Relaxed structures from a DFT study of these cases:
- an O vacancy with added N near the interface of orthorhombic HfO2(100) on amorphous SiO2
- an O vacancy near the interface of orthorhombic HfO2(100) on amorphous SiO2

They can include metastable forms and reference structures, such as a clean host or a free molecule. Learned potentials proposed many of the starting structures, and made any amorphous part.

A periodic cell (Hf50NO173Si37, charge +4, net moment 1 μB), relaxed in HSE06:
261
Lattice="11.2608 0 0 0.0512 11.2991 0 0 0 25.829" pbc="T T T"
O 11.131 10.226 0.034
O 6.688 1.071 0.115
O 2.827 6.01 0.121
O 9.246 1.869 0.243
O 4.9 7.661 0.204
O 0.291 6.732 0.301
O 7.207 8.828 0.269
O 4.844 4.123 0.409
O 2.422 10.91 0.368
Hf 2.406 1.815 0.89
Hf 9.061 4.076 0.884
Hf 1.06 4.921 0.855
Hf 3.522 9.277 1.03
Hf 11.233 8.552 1.137
Hf 4.593 5.871 1.202
Hf 6.788 10.681 1.207
Hf 5.88 2.768 1.303
Hf 10.41 0.591 1.387
Hf 8.177 7.361 1.372
O 8.738 10.678 1.749
O 4.22 1.583 1.773
O 10.85 3.686 1.812
O 6.517 6.174 1.861
O 1.829 8.418 1.886
O 0.931 1.08 2.43
O 7.667 3.313 2.383
O 2.015 3.387 2.405
O 5.338 10.055 2.404
O 9.884 7.889 2.528
O 3.254 5.569 2.635
O 8.838 5.577 2.567
O 4.139 7.9 2.647
O 6.474 1.008 2.692
O 10.992 10.171 2.653
O 0.726 6.104 2.941
O 5.304 3.938 3.039
O 7.483 8.584 3.014
O 3.021 10.675 3.014
O 9.765 1.611 3.087
Hf 4.597 0.5 3.545
Hf 0.265 2.823 3.538
Hf 2.395 7.277 3.547
Hf 7.013 5.079 3.577
Hf 9.225 9.645 3.647
Hf 7.923 1.801 3.947
Hf 3.424 4.04 3.94
Hf 5.625 8.546 3.926
Hf 1.261 10.822 3.923
Hf 10.259 6.266 3.953
O 3.483 1.945 4.451
O 10.313 4.213 4.502
O 5.816 6.486 4.489
O 1.278 8.739 4.517
O 8.083 11.051 4.522
O 0.519 1.274 4.997
O 7.293 3.55 5.027
O 9.545 8.066 5.032
O 5.054 10.312 5.021
O 2.753 5.793 5.083
O 1.669 3.534 5.185
O 8.436 5.801 5.206
O 10.67 10.327 5.228
O 6.159 1.292 5.276
O 3.956 8.037 5.287
O 9.132 2.017 5.734
O 4.663 4.242 5.7
O 0.167 6.508 5.719
O 6.934 8.791 5.705
O 2.457 11.029 5.712
Hf 2.3 1.779 6.183
Hf 9.095 4.061 6.202
Hf 4.584 6.285 6.203
Hf 0.066 8.589 6.191
Hf 6.848 10.844 6.202
Hf 10.322 0.616 6.524
Hf 8.11 7.392 6.531
Hf 5.882 2.875 6.564
Hf 1.364 5.109 6.562
Hf 3.654 9.636 6.566
O 6.409 6.238 7.142
O 4.124 1.78 7.166
O 10.894 3.981 7.156
O 1.892 8.547 7.169
O 8.644 10.785 7.166
O 0.818 1.143 7.56
O 3.135 5.647 7.649
O 9.861 7.944 7.636
O 7.642 3.444 7.688
O 5.426 10.205 7.661
O 8.793 5.677 7.845
O 11 10.161 7.799
O 6.517 1.186 7.906
O 1.977 3.377 7.866
O 4.253 7.964 7.934
O 3.083 10.809 8.326
O 9.745 1.755 8.398
O 5.298 3.983 8.373
O 0.762 6.272 8.357
O 7.529 8.514 8.383
Hf 4.734 0.668 8.813
Hf 0.16 2.899 8.848
Hf 7 5.179 8.828
Hf 2.434 7.415 8.789
Hf 9.202 9.706 8.826
Hf 1.209 10.868 9.032
Hf 3.462 4.006 9.15
Hf 10.171 6.439 9.165
Hf 5.729 8.665 9.227
Hf 7.919 1.915 9.27
O 5.779 6.577 9.745
O 1.353 8.798 9.822
O 3.558 1.988 9.861
O 10.412 4.426 9.885
O 8.177 11.191 9.899
O 0.608 1.285 10.079
O 2.779 5.791 10.194
O 9.641 8.152 10.259
O 5.074 10.454 10.262
O 7.346 3.707 10.387
O 8.398 5.978 10.434
O 10.685 10.392 10.353
O 1.665 3.56 10.538
O 6.204 1.459 10.584
O 3.967 8.13 10.662
O 2.279 10.998 10.896
O 4.661 4.233 10.984
O 6.937 8.929 11.039
O 9.221 2.234 11.097
O 0.233 6.666 11.168
Hf 4.54 6.223 11.277
Hf 2.233 1.669 11.375
Hf 0.065 8.735 11.426
Hf 9.086 4.275 11.469
Hf 6.86 10.972 11.609
Hf 10.109 0.521 11.682
Hf 1.393 5.202 11.687
Hf 3.658 9.848 11.673
Hf 8.094 7.512 11.925
Hf 6.02 3 12.051
O 6.143 6.321 12.426
O 8.552 11.128 12.531
O 0.44 1.612 12.577
O 10.979 4.175 12.601
O 1.956 8.748 12.69
O 3.569 0.98 12.757
O 2.883 6.142 12.843
O 9.751 8.258 12.819
O 8.78 5.761 12.967
O 5.167 10.302 13.008
O 10.973 10.31 12.978
O 6.159 1.211 13.082
O 2.008 3.525 13.248
O 7.669 3.655 13.173
Si 0.427 2.974 13.431
N 2.355 9.853 13.38
O 4.642 3.41 13.471
Si 4.827 0.497 13.697
O 7.223 8.065 13.722
Si 6.176 6.914 13.986
Si 10.159 9.31 14.009
Si 8.058 4.928 14.191
Si 3.328 3.561 14.349
O 4.649 7.248 14.398
Si 3.251 6.433 14.456
O 2.414 9.774 14.668
O 11.148 2.676 14.848
O 6.733 5.64 14.805
O 0.081 8.543 14.81
O 3.286 4.976 15.103
O 9.02 9.627 15.08
O 4.675 0.628 15.299
O 2.888 2.4 15.365
O 9.066 4.839 15.424
O 2.226 7.257 15.358
Si 1.486 8.657 15.538
O 0.342 0.246 16.02
Si 11.084 1.776 16.199
Si 4.071 1.791 16.317
O 9.371 7.337 16.386
O 9.514 1.658 16.497
O 5.076 3.061 16.455
Si 8.951 8.909 16.57
Si 9.456 5.754 16.746
O 1.39 9.331 16.975
O 10.885 5.135 17.187
O 0.62 2.678 17.263
O 7.481 2.998 17.307
O 7.494 9.063 17.273
Si 0.254 10.484 17.273
O 10.095 9.714 17.391
Si 6.016 3.492 17.717
O 3.587 1.365 17.794
Si 8.733 2.151 17.823
O 8.534 5.496 18.009
Si 11.121 3.82 18.138
O 6.026 5.063 18.109
O 0.402 0.13 18.553
O 8.269 0.845 18.611
O 9.751 3.106 18.647
Si 6.884 8.843 18.796
Si 7.264 5.749 18.947
O 5.511 2.63 18.972
O 5.29 8.963 19.115
O 7.208 7.324 19.175
Si 4.164 1.804 19.289
O 0.754 4.226 19.38
O 1.238 6.841 19.65
O 7.611 9.899 19.761
O 0.589 9.35 19.887
Si 8.393 11.284 19.97
O 4.567 0.48 20.082
Si 0.16 10.878 20.058
O 3.244 2.672 20.312
O 7.446 5.046 20.379
Si 1.174 5.395 20.377
O 9.882 10.949 20.418
Si 1.478 8.19 20.515
O 3.015 8.659 20.464
Si 4.614 8.736 20.593
O 2.647 5.122 20.94
O 0.913 0.434 21.129
O 7.751 0.904 21.122
O 5.081 4.31 21.129
O 5.169 7.399 21.316
Si 3.567 3.891 21.37
O 0.163 5.476 21.64
Si 4.616 0.145 21.672
Si 6.563 4.601 21.657
O 5.043 9.886 21.655
O 0.89 7.96 22.011
O 3.195 0.37 22.343
O 7.195 3.254 22.255
Si 7.133 1.659 22.366
Si 1.639 0.634 22.534
O 5.631 1.088 22.503
O 6.453 5.738 22.808
Si 0.367 6.62 22.766
Si 5.439 6.997 22.855
O 3.382 3.63 22.967
O 1.373 2.11 23.135
O 4.057 6.7 23.633
O 10.276 6.731 23.634
O 1.179 10.853 23.64
O 8.018 1.346 23.701
O 6.16 8.192 23.713
O 1.552 6.27 23.798
Si 2.521 2.818 24.062
Si 2.773 6.962 24.601
O 3.32 1.724 24.926
O 2.601 8.477 25.149
Si 7.882 1.89 25.184
Si 10.1 6.408 25.213
Si 5.85 8.671 25.195
Si 1.118 11.053 25.212
O 1.872 3.55 25.43
O 10.604 4.752 25.451
O 7.402 3.39 25.571
O 5.183 10.094 25.601
O 0.573 1.222 25.745
O 8.573 5.862 25.799
O 9.611 7.957 25.817

A periodic cell (Hf50O174Si37), relaxed in r2SCAN:
261
Lattice="11.2608 0 0 0.0512 11.2991 0 0 0 25.829" pbc="T T T"
O 9.632 7.974 -0.002
O 11.15 10.217 0.01
O 6.686 1.082 0.11
O 2.864 6.013 0.142
O 4.936 7.63 0.197
O 9.255 1.903 0.279
O 0.332 6.761 0.309
O 7.23 8.84 0.256
O 4.841 4.137 0.401
O 2.433 10.91 0.373
Hf 2.39 1.833 0.929
Hf 9.064 4.111 0.933
Hf 1.083 4.951 0.933
Hf 3.541 9.291 1.065
Hf 11.242 8.574 1.172
Hf 6.792 10.693 1.223
Hf 5.864 2.789 1.33
Hf 4.606 5.871 1.271
Hf 10.411 0.606 1.409
Hf 8.185 7.377 1.391
O 8.741 10.695 1.723
O 4.213 1.589 1.764
O 10.856 3.677 1.815
O 6.543 6.175 1.86
O 1.848 8.411 1.863
O 0.937 1.081 2.424
O 7.659 3.316 2.398
O 2.006 3.386 2.409
O 5.314 10.044 2.375
O 9.884 7.894 2.539
O 3.2 5.557 2.639
O 8.848 5.58 2.56
O 4.151 7.863 2.614
O 10.984 10.185 2.644
O 6.457 1.007 2.685
O 0.707 6.093 2.929
O 5.28 3.984 3.017
O 7.473 8.607 2.988
O 3.014 10.657 2.998
O 9.752 1.608 3.09
Hf 4.59 0.508 3.578
Hf 0.25 2.831 3.586
Hf 7.024 5.09 3.623
Hf 2.41 7.292 3.588
Hf 9.229 9.652 3.687
Hf 5.623 8.548 3.937
Hf 1.254 10.824 3.947
Hf 7.904 1.803 3.982
Hf 3.405 4.047 3.992
Hf 10.256 6.269 3.997
O 3.46 1.948 4.428
O 10.273 4.204 4.49
O 5.793 6.484 4.472
O 1.217 8.731 4.466
O 8.044 11.044 4.498
O 0.489 1.271 4.986
O 7.249 3.549 5.035
O 9.506 8.067 5.031
O 5.036 10.306 4.996
O 2.719 5.793 5.092
O 6.114 1.294 5.248
O 1.649 3.524 5.185
O 8.414 5.795 5.2
O 3.893 8.041 5.189
O 10.653 10.327 5.212
O 9.089 2.006 5.726
O 4.632 4.23 5.706
O 0.15 6.494 5.711
O 6.888 8.771 5.679
O 2.448 11.028 5.682
Hf 2.276 1.776 6.237
Hf 4.538 6.319 6.236
Hf 0.043 8.592 6.225
Hf 6.81 10.857 6.24
Hf 9.048 4.058 6.259
Hf 10.29 0.61 6.57
Hf 5.827 2.857 6.618
Hf 1.336 5.093 6.624
Hf 8.058 7.393 6.583
Hf 3.64 9.629 6.572
O 10.869 3.932 7.118
O 6.37 6.182 7.135
O 1.903 8.506 7.08
O 8.62 10.734 7.128
O 4.1 1.738 7.159
O 0.808 1.101 7.538
O 9.845 7.911 7.608
O 5.394 10.187 7.635
O 7.592 3.43 7.71
O 3.127 5.611 7.658
O 6.511 1.134 7.847
O 8.74 5.653 7.834
O 4.3 7.894 7.757
O 10.973 10.15 7.764
O 1.94 3.345 7.871
O 9.697 1.722 8.349
O 0.733 6.198 8.326
O 7.475 8.489 8.341
O 3.052 10.73 8.314
O 5.24 3.936 8.42
Hf 2.471 7.403 8.777
Hf 9.174 9.673 8.847
Hf 4.738 0.611 8.901
Hf 0.123 2.833 8.874
Hf 6.934 5.188 8.891
Hf 1.207 10.753 9.092
Hf 10.163 6.402 9.168
Hf 7.844 1.924 9.317
Hf 3.409 3.943 9.262
Hf 5.639 8.658 9.286
O 1.122 8.683 9.592
O 10.277 4.339 9.781
O 3.438 1.89 9.861
O 5.765 6.576 9.851
O 8.263 11.225 9.918
O 0.571 1.191 10.031
O 2.668 5.776 10.209
O 9.552 8.108 10.204
O 5.064 10.383 10.241
O 3.747 8.133 10.259
O 10.643 10.324 10.304
O 6.12 1.381 10.415
O 7.221 3.722 10.447
O 8.335 5.963 10.411
O 1.551 3.501 10.552
O 9.159 2.233 11.021
O 4.447 4.17 11.041
O 6.973 8.952 10.983
O 2.243 10.808 11.021
O 11.265 6.491 11.069
Hf 2.145 1.486 11.415
Hf 9.026 4.261 11.436
Hf 4.361 6.382 11.354
Hf 0.092 8.636 11.388
Hf 9.896 0.423 11.579
Hf 6.651 11.002 11.594
Hf 1.321 5.172 11.689
Hf 8.129 7.53 11.878
O 1.764 8.251 12.243
Hf 3.391 9.411 12.248
Hf 5.863 3.399 12.287
O 0.252 1.547 12.509
O 8.373 11.126 12.545
O 10.873 4.138 12.556
O 5.909 5.599 12.564
O 4.575 7.854 12.622
O 9.748 8.249 12.84
O 3.375 1.108 12.945
O 8.816 5.783 12.908
O 2.813 5.883 12.923
O 10.906 10.361 12.869
O 5.985 1.465 12.984
O 5.156 10.495 13.024
O 1.858 3.385 13.243
O 7.819 3.625 13.257
Si 0.273 2.897 13.354
O 7.021 7.771 13.521
Si 4.746 0.651 13.691
O 4.467 3.522 13.729
Si 6.027 6.577 13.931
Si 10.222 9.363 13.955
O 2.733 9.794 14.127
Si 8.23 4.941 14.189
Si 3.039 3.527 14.438
Si 3.134 6.273 14.53
O 11.008 2.711 14.814
O 4.68 6.595 14.818
O 0.224 8.8 14.762
O 6.942 5.59 14.889
Si 1.805 8.947 15.116
O 9.07 9.626 15.062
O 2.708 4.882 15.24
O 2.254 7.402 15.2
O 4.746 0.778 15.326
O 9.32 4.91 15.383
O 2.744 2.335 15.489
O 0.356 0.358 15.925
Si 11.013 1.828 16.159
Si 4.04 1.852 16.34
O 9.549 7.399 16.41
O 4.94 3.208 16.525
O 9.46 1.639 16.55
Si 9.154 8.973 16.564
O 1.75 9.562 16.636
Si 9.562 5.817 16.724
Si 0.535 10.519 17.093
O 7.43 3.118 17.224
O 0.531 2.7 17.272
O 10.934 5.208 17.333
O 10.366 9.754 17.326
O 7.725 9.136 17.354
Si 5.973 3.615 17.698
O 3.652 1.38 17.847
Si 8.639 2.235 17.801
O 8.513 5.556 17.901
O 6.008 5.178 18.141
Si 11.087 3.833 18.187
O 0.819 0.042 18.451
O 8.035 1 18.636
O 9.671 3.161 18.659
Si 7.042 8.897 18.831
Si 7.309 5.81 18.915
O 5.558 2.736 18.993
O 5.429 9.008 19.128
O 7.337 7.375 19.246
Si 4.251 1.842 19.305
O 0.731 4.163 19.46
O 1.266 6.82 19.668
O 7.743 9.955 19.829
Si 8.413 0.092 19.912
O 0.566 9.325 19.95
Si 0.329 10.909 19.912
O 10.036 11.207 20.024
O 4.715 0.525 20.092
O 7.495 5.052 20.332
O 3.309 2.659 20.364
Si 1.186 5.372 20.4
O 3.069 8.673 20.383
Si 1.528 8.184 20.511
Si 4.676 8.75 20.563
O 2.665 5.105 20.96
O 0.998 0.414 21.095
O 7.974 0.883 21.224
O 5.112 4.35 21.154
O 5.197 7.404 21.302
Si 3.607 3.894 21.41
Si 6.619 4.62 21.622
Si 4.695 0.162 21.675
O 0.183 5.485 21.67
O 5.071 9.89 21.653
O 1.014 7.941 22.036
O 7.255 3.265 22.205
O 3.27 0.411 22.331
Si 7.239 1.671 22.383
Si 1.7 0.651 22.515
O 5.743 1.073 22.504
O 6.534 5.766 22.771
Si 0.436 6.622 22.8
Si 5.477 6.997 22.847
O 3.432 3.644 23.009
O 1.418 2.137 23.1
O 4.1 6.658 23.614
O 1.232 10.881 23.629
O 8.086 1.406 23.742
O 10.339 6.767 23.653
O 6.176 8.203 23.705
O 1.613 6.229 23.817
Si 2.534 2.836 24.094
Si 2.832 6.949 24.619
O 3.315 1.716 24.936
O 2.665 8.479 25.114
Si 7.891 1.924 25.232
Si 10.133 6.428 25.238
Si 5.863 8.667 25.203
Si 1.136 11.061 25.214
O 1.879 3.57 25.449
O 10.627 4.777 25.483
O 7.4 3.424 25.591
O 5.189 10.094 25.583
O 0.574 1.231 25.73
O 8.586 5.882 25.786
